Computed values

r²SCAN gives Sn<sub>4</sub>PtPdLa<sub>2</sub> (Amm2, No. 38) an absorptive part of the interband relative permittivity at 0.5 eV of 40, an absorptive part of the interband relative permittivity at 0.75 eV of 31, an absorptive part of the interband relative permittivity at 1 eV of 25, an absorptive part of the interband relative permittivity at 1.25 eV of 20, an absorptive part of the interband relative permittivity at 1.5 eV of 20 and an absorptive part of the interband relative permittivity at 2 eV of 17.
r2SCAN+rVV10 gives Y<sub>2</sub>Te<sub>5</sub> (Cmcm, No. 63) an absorptive part of the interband relative permittivity at 0.5 eV of 24, an absorptive part of the interband relative permittivity at 0.75 eV of 14, an absorptive part of the interband relative permittivity at 1 eV of 6.5, an absorptive part of the interband relative permittivity at 1.25 eV of 4.7, an absorptive part of the interband relative permittivity at 1.5 eV of 3.7 and an absorptive part of the interband relative permittivity at 2 eV of 2.8.
r²SCAN gives Sc<sub>4</sub>LaS<sub>6</sub> (Cmcm, No. 63) an absorptive part of the interband relative permittivity at 0.5 eV of 27, an absorptive part of the interband relative permittivity at 0.75 eV of 13, an absorptive part of the interband relative permittivity at 1 eV of 8.1, an absorptive part of the interband relative permittivity at 1.25 eV of 8.5, an absorptive part of the interband relative permittivity at 1.5 eV of 7.9 and an absorptive part of the interband relative permittivity at 2 eV of 2.0.
r²SCAN predicts that LaCuSi (Immm) has an absorptive part of the interband relative permittivity at 3 eV of 11 and an absorptive part of the interband relative permittivity at 5 eV of 9.2.
r²SCAN predicts that NbTaSi (Fmmm, No. 69) has an absorptive part of the interband relative permittivity at 0.5 eV of 70, an absorptive part of the interband relative permittivity at 0.75 eV of 41, an absorptive part of the interband relative permittivity at 1 eV of 29, an absorptive part of the interband relative permittivity at 1.25 eV of 26, an absorptive part of the interband relative permittivity at 1.5 eV of 26 and an absorptive part of the interband relative permittivity at 2 eV of 24.
r²SCAN gives Yb<sub>4</sub>Ge<sub>3</sub>Si (Pmm2, No. 25) an absorptive part of the interband relative permittivity at 3 eV of 11 and an absorptive part of the interband relative permittivity at 5 eV of 9.4.
r²SCAN predicts that FeNdSi (P4/nmm, No. 129) has an absorptive part of the interband relative permittivity at 3 eV of 10 and an absorptive part of the interband relative permittivity at 5 eV of 9.4.
r²SCAN predicts that Ni<sub>6</sub>Sc<sub>2</sub>C (Fm-3m, No. 225) has an absorptive part of the interband relative permittivity at 0.5 eV of 104, an absorptive part of the interband relative permittivity at 0.75 eV of 41, an absorptive part of the interband relative permittivity at 1 eV of 24, an absorptive part of the interband relative permittivity at 1.25 eV of 19, an absorptive part of the interband relative permittivity at 1.5 eV of 21 and an absorptive part of the interband relative permittivity at 2 eV of 19.
r²SCAN gives Au<sub>2</sub>Ba (I4<sub>1</sub>/amd, No. 141) an absorptive part of the interband relative permittivity at 3 eV of 5.4 and an absorptive part of the interband relative permittivity at 5 eV of 4.9.
r²SCAN gives AgCaSi (Imm2, No. 44) an absorptive part of the interband relative permittivity at 0.5 eV of 17, an absorptive part of the interband relative permittivity at 0.75 eV of 11, an absorptive part of the interband relative permittivity at 1 eV of 6.1, an absorptive part of the interband relative permittivity at 1.25 eV of 7.0, an absorptive part of the interband relative permittivity at 1.5 eV of 9.5 and an absorptive part of the interband relative permittivity at 2 eV of 13.
r²SCAN gives ScOsB2 (Pnma) an absorptive part of the interband relative permittivity at 3 eV of 14 and an absorptive part of the interband relative permittivity at 5 eV of 11.
r²SCAN gives Pt<sub>2</sub>MnSc (I4/mmm, No. 139) an absorptive part of the interband relative permittivity at 0.5 eV of 17, an absorptive part of the interband relative permittivity at 0.75 eV of 35, an absorptive part of the interband relative permittivity at 1 eV of 42, an absorptive part of the interband relative permittivity at 1.25 eV of 32, an absorptive part of the interband relative permittivity at 1.5 eV of 25 and an absorptive part of the interband relative permittivity at 2 eV of 17.
r²SCAN gives Ba4Bi3ZnO12 (Im-3m) an absorptive part of the interband relative permittivity at 3 eV of 2.5 and an absorptive part of the interband relative permittivity at 5 eV of 1.9.
r²SCAN predicts that AlZnPtRh (F-43m, No. 216) has an absorptive part of the interband relative permittivity at 0.5 eV of 28, an absorptive part of the interband relative permittivity at 0.75 eV of 25, an absorptive part of the interband relative permittivity at 1 eV of 20, an absorptive part of the interband relative permittivity at 1.25 eV of 17, an absorptive part of the interband relative permittivity at 1.5 eV of 16 and an absorptive part of the interband relative permittivity at 2 eV of 15.
r²SCAN gives Al<sub>2</sub>LaC<sub>2</sub> (P-3m1, No. 164) an absorptive part of the interband relative permittivity at 3 eV of 7.0 and an absorptive part of the interband relative permittivity at 5 eV of 12.
r²SCAN gives BaPdAl4 (Pmma) an absorptive part of the interband relative permittivity at 0.5 eV of 40, an absorptive part of the interband relative permittivity at 0.75 eV of 38, an absorptive part of the interband relative permittivity at 1 eV of 29, an absorptive part of the interband relative permittivity at 1.25 eV of 29, an absorptive part of the interband relative permittivity at 1.5 eV of 31 and an absorptive part of the interband relative permittivity at 2 eV of 21.